First-principles data

## BiCoS (P2_13)
r2SCAN results
gap slope with pressure: -0.8 meV/GPa
theoretical gap slope with log volume: 0.08 eV
theoretical least direct gap slope with log volume: 0.15 eV
hydrostatic bulk modulus: 109 GPa

## CoAl2 (I4/mmm)
r2SCAN results
net magnetic moment: 0.33 μB/atom

## Cs2RbPa2O7 (I4/mmm)
r2SCAN results
colour CIELAB (L*): 34
colour CIELAB (a*): 3
colour CIELAB (b*): 2
colour CIELAB (C*): 4

## SmCoSi2 (Cmcm)
r2SCAN results
resistivity times mean free path along worst axis: 35.2 ×10⁻¹⁶ Ω m²